DFT results

An H atom (neighbours Ga at 1.58 Å (which has 3 O), In at 2.13 Å (4 O); nearest O at 2.59 and 2.79 Å) at an O vacancy holding one H (charge 0; as H on metal; the missing O was bonded to 1 In and 2 Ga; nearest metals Ga at 1.7 Å, In at 2.3 Å, Ga at 2.5 Å, Ga at 3.5 Å and Zn at 3.6 Å) in low-density amorphous structure of InGaZnO4 at 5.53 grams per cubic centimetre was studied in HSE06 on r²SCAN geometries (remark: a learned potential made the glass; it may ionize in a larger cell; this form is never the stable one in HSE06), where its s-orbital spin population in the atom's PAW sphere equals 0.013 electrons.